First-principles data

formation of NH2NH* and H* from N2H4* on the Ir(111) slab with EtCp preadsorbed at a surface density of 1.2 nm⁻², simulation cell of 1.61 nm² in the surface plane by RPBE//rev-vdW-DF2 (remark: the clean surface's cell may differ in width) => transition-state destabilization relative to the clean surface, both energies referenced to the gas (positive = less stable) 0.33 eV